DFT results

According to LDA, the (11-20) surface of In2AlN3 [P-3m1] (4.7 Å film) has a work function of 4.8 eV.
At the GGA-PBEsol level, AcLaTl2Te2Se2 [P2/m] shows a mean electron effective mass of 0.76 m_e.
At the r²SCAN level, the Ga_{Pb} defect (next to 4 S and 2 Se) in PbSnSSe [No. 10] (1-in-8 replacement) (remark: doubtful: the cells may differ in a second way, such as a distortion that only some of them made, so their differences needn't come from the stated change) shows a lattice constant a of 7.298 Å, a lattice constant b of 4.233 Å, a lattice constant c of 7.382 Å, a mean distance from the doped site to its 6 nearest neighbours of 3.038 Å and a change in volume per atom of -0.457 %.
At the HSE level, a nanosheet of ZrS₂Br₂ shows an ionization energy of 6.8 eV.
At the mBEEF level, the P_{Se} defect (site 4 of 4) in a sheet of Zr₃TaSe₈ (6.25% P-doped) shows a density of states within about 0.4 eV of the Fermi level of 0.262 states/eV per atom.
According to HSE, a (112̄0)-oriented slab of Mg₄PtPdGe₂ (thickness ≈ 9 Å, Cd substituted for the outermost Mg) has a calculated band gap of 0.0 eV.
According to PET-OMAD-S (machine-learned potential), BaSrNCl(112̄0) [No. 160] (film thickness 7.9 Å) has a surface energy of 0.5 J/m2.
According to vdW-DF-cx, the neutral V_{Ba} defect (12-fold site) in Ba₂Ta₂O₇ [No. 63] (44-atom simulation cell) (remark: doubtful: the moment doesn't fit the electron count, so bands are partly filled on this k-mesh) has a net spin moment of the cell of 1.063 μB and a largest spin moment on one atom of 0.100 μB.